formula & space group & system & method & remark & result \\
\hline
an extra Ta atom in amorphous Al2O3 & - & mean over cells' lowest sites & PBEsol on r²SCAN geometries & not checked against measurements; a learned potential made the glass; this method may prefer other sites & (2+/+) CTL above the VBM 3.10 eV; (+/0) CTL above the VBM 3.24 eV \\
Ir interstitial in a-InGaZnO₄ & - & ground-state site in each structural model, averaged over models & r²SCAN+rVV10 on r²SCAN geometries & not checked against measurements; a learned potential made the glass; charge or spin leaves the guest in some cells; a charge between them is left out, as it didn't stay on the guest; inside a band & (3+/-) CTL above the VBM 1.53 eV \\
alpha-quartz silicon(IV) oxide & - & F interstitial (Fᵢ), total spin moment of 1 μB in the 0 charge state and 0 μB in the -1 charge state & DD-r²SCAN & - & (0/-) CTL above the VBM 3.90 eV; (0/-) CTL below the CBM 6.68 eV \\
stibnite Sb2S3 & Pnma & Cl on S's site, on the 4c site with 3 Sb neighbours at a mean 2.75 Å & hybrid DFT (HSE06) & this method missed its lab check & (+/-) CTL above the VBM 1.46 eV; (+/-) CTL below the CBM 0.37 eV \\
elemental silicon-I & - & Zn–F complex (Zn_{Si}–Fᵢ), total spin moment of 1 μB in the 0 charge state and 0 μB in the -1 charge state & HISS & this method missed its lab check & (0/-) CTL above the VBM 0.61 eV; (0/-) CTL below the CBM 0.81 eV \\
ordered Ga₀.₂₅Al₀.₇₅P & P-43m, #215 & H interstitial (Hᵢ), chemically ordered alloy & G₀W₀@r²SCAN + r²SCAN relaxation energies & a lower state may be missing; not converged with the cell's size; not checked against measurements & (+/-) CTL above the VBM 1.52 eV \\
Ir interstitial in a-Ga₂O₃ & - & ground-state site in each structural model, averaged over models & PBEsol on r²SCAN geometries & not checked against measurements; a learned potential made the glass; charge or spin leaves the guest in some cells; this method may prefer other sites; inside a band & (+/-) CTL above the VBM 2.07 eV \\
Mo interstitial in a-Ta₃N₅ & - & ground-state site in each structural model, averaged over models & PBEsol on r²SCAN geometries & not checked against measurements; a learned potential made the glass & (6+/4+) CTL above the VBM 0.88 eV; (4+/2+) CTL above the VBM 1.06 eV \\
Al₇BN₈ & Cm, #8 & Co substituting for B (CoB), chemically ordered alloy & r²SCAN with HSE06 band edges & less sure for a partly filled d or f shell; the carriers may be the host's own; a charge may not be stable; the host's gap may be too narrow; this method missed its lab check & (-/2-) CTL above the VBM 4.76 eV; (-/2-) CTL below the CBM 0.32 eV \\
corundum (aluminum(III) oxide) & - & Al self-interstitial (Alᵢ), net magnetization 1 μB (q = 0), 0 μB (q = -1), metastable geometry for q = 0 & HISS & this method missed its lab check & (0/-) CTL above the VBM 7.82 eV; (0/-) CTL below the CBM 1.62 eV \\
4H-carborundum & P6₃mc, #186 & C–F complex (CSi–FC), hk configuration, Si(h) and C(k) sites, total magnetic moment 1 μ_B for q = 0 and 0 μ_B for q = -1 & hybrid DFT (HSE06) & - & (0/-) CTL above the VBM 2.89 eV; (0/-) CTL below the CBM 0.25 eV \\
zircon-type hafnium(IV) silicate & - & N substituting for O (NO), total spin moment of 0 μB in the +1 charge state and 1 μB in the 0 charge state & hybrid DFT (HSE06) & one charge is never the lowest (negative U); the same atoms are lower as another defect; the spin is unsure & (+/0) CTL above the VBM 1.40 eV; (+/0) CTL below the CBM 5.84 eV \\
rhombohedral dibismuth tritelluride & R-3m, #166 & Si interstitial (Siᵢ) & DD-RSH-CAM & a lower state may be missing; spin-orbit coupling matters here, and is left out; a charge may not be stable; this method missed its lab check & (4+/2+) CTL above the VBM 0.20 eV; (4+/2+) CTL below the CBM 0.50 eV \\
ordered Mg₀.₅Zn₀.₅Se & P-4m2, #115 & Mo substituting for Mg (MoMg), chemically ordered alloy & hybrid DFT (HSE06) & less sure for a partly filled d or f shell; the host's gap may be too narrow & (2+/+) CTL above the VBM 1.05 eV; (2+/+) CTL below the CBM 1.90 eV; (+/0) CTL above the VBM 1.77 eV; (+/0) CTL below the CBM 1.17 eV; (0/-) CTL above the VBM 2.75 eV; (0/-) CTL below the CBM 0.19 eV \\
cubic aluminum monophosphide & - & Pd substituting for Al (PdAl) & hybrid DFT (HSE06) & less sure for a partly filled d or f shell & (+/0) CTL above the VBM 0.54 eV; (+/0) CTL below the CBM 1.74 eV; (0/-) CTL above the VBM 1.08 eV; (0/-) CTL below the CBM 1.21 eV \\
zinc-blende InP & F-43m & interstitial In, net spin 1 μB at charge +2 and 0 μB at charge +1 & HISS & this method missed its lab check & (2+/+) CTL above the VBM 1.06 eV; (2+/+) CTL below the CBM 0.67 eV \\
cubic diindium trioxide & - & N–vacancy complex (NO–VO), net magnetization 1 μB (q = +2), 0 μB (q = +1), metastable geometry for q = +2 & HISS & one charge is never the lowest (negative U); this method missed its lab check & (2+/+) CTL above the VBM 1.48 eV; (2+/+) CTL below the CBM 2.07 eV \\
LiNbO3-type lithium metatantalate & - & Cu substituting for Ta (CuTa) & DD-RSH-CAM & less sure for a partly filled d or f shell; this method missed its lab check & (2+/2-) CTL above the VBM 2.38 eV; (2+/2-) CTL below the CBM 4.16 eV; (2-/3-) CTL above the VBM 2.59 eV; (2-/3-) CTL below the CBM 3.95 eV \\
Ir interstitial in a-Y₂Si₂O₇ & - & ground-state site in each structural model, averaged over models & PBEsol on r²SCAN geometries & not checked against measurements; a learned potential made the glass & (3+/+) CTL above the VBM 1.47 eV; (+/-) CTL above the VBM 2.61 eV \\
wurtzite aluminium nitride & - & Tc substituting for Al (TcAl), net magnetization 0 μB (q = 0), 1 μB (q = -1), metastable geometry for q = -1 & DFT (r2SCAN) & this method missed its lab check & (0/-) CTL above the VBM 3.77 eV; (0/-) CTL below the CBM 1.14 eV \\
hexagonal lanthanum sesquioxide & - & Cr substituting for La (CrLa), total spin moment of 3 μB in the 0 charge state and 4 μB in the -1 charge state & HISS & this method missed its lab check & (0/-) CTL above the VBM 3.35 eV; (0/-) CTL below the CBM 2.54 eV \\
extra Co atom in PSG with P:Si = 1:8 & - & ground-state site in each structural model, averaged over models & r²SCAN+rVV10 on r²SCAN geometries & not checked against measurements; the glass is a bond-switching model & (2+/+) CTL above the VBM 2.01 eV; (+/0) CTL above the VBM 3.38 eV; (0/-) CTL above the VBM 4.26 eV \\
zinc-blende GaAs & F-43m & N on As's site next to interstitial H, net spin 0 μB at charge +1 and 1 μB at charge 0 & HISS & this method missed its lab check & (+/0) CTL above the VBM 1.19 eV; (+/0) CTL below the CBM 0.53 eV \\
wurtzite gallium mononitride & - & In–H complex (In_{Ga}–Hᵢ), net magnetization 1 μB (q = 0), 0 μB (q = -1), metastable geometry for q = 0 & hybrid DFT (HSE06) & one charge is never the lowest (negative U); the pair isn't bound at some charges & (0/-) CTL above the VBM 1.92 eV; (0/-) CTL below the CBM 1.30 eV \\